First-principles data

formula  space group  system  method  result  measured
Pb2CdO2Cl2  C2/m  (0 0 1) facet  r2SCAN+rVV10  γ_surf 0.2 J/m²  -
SnS  P63mc  -  optB86b-vdW  E_form -0.4 eV/atom  SnS (Pnma): formation enthalpy -24 kcal/mol (298 K)
RbVSe2  Fddd  no spin  r2SCAN+rVV10  bulk elastic modulus 22 GPa  -
LiMn2FeO4  I-4  -  r2SCAN+U  total magnetic moment per atom 0.6 Bohr magnetons per atom  -
RbBr3 (rubidium tribromide)  P4/mmm  -  r2SCAN+rVV10  calculated direct gap E_g^dir 1.59 eV  -
Nb4O5I10  C2  (0 0 1) facet, against: water  r2SCAN+rVV10  semilocal IP 5.82 eV; semilocal EA 4.95 eV  -
Li4Cr2TcO7  P1  -  r2SCAN+rVV10  calculated E_g 1.9 eV  -
KScO2  R-3m  -  DFT (r2SCAN)  total magnetic moment per atom 0.0 Bohr magnetons per atom  -
Sr2HfNbO6  P2_1/c  bands: r2scan, kelvin: 600  r2SCAN+DMFT on the frontier bands at 600 K, paramagnetic  long-lived local moment along one axis from paramagnetic DMFT on the frontier bands 1 μB  -
V2PO4N  Cc  -  r2SCAN+rVV10  highest magnetic moment on any atom 1.37 μB; magnetisation μ_0M 0.00 T; energy advantage of parallel spin alignment over the best alternative arrangement -64.2 meV per magnetic atom  -
K2WNCl5  I4mm  -  r2SCAN+U+rVV10  E_form -1.3 eV/atom  -
BaPdAgPb2  Cmce  without spin polarization  DFT (r2SCAN)  E_form -0.5 eV/atom  -
NaAgC2  P4/mmm  -  HSEsol  calculated E_g 1.8 eV  -
CdI2-type cobalt dioxide  -  element: Li  r2SCAN+U  calculated energy gap E_g of the lithium-filled host 2.86 eV  -
KAgCdS2  Cmme  -  HSEsol  V/N 25 Å^3/atom  -
Lu2Pt6B  P4/mmm  -  DFT (r2SCAN)  E_form -1.0 eV/atom  -